DFT results

SnSrF6 (Fm-3m) by SevenNet-0 (machine-learned potential) => Voigt–Reuss–Hill shear modulus 19.39 GPa, Young's modulus (Voigt–Reuss–Hill average) 51.72 GPa, C11 130.6 GPa, C12 12.32 GPa, C44 7.06 GPa, polycrystalline Poisson's ratio ν (Hill average) 0.333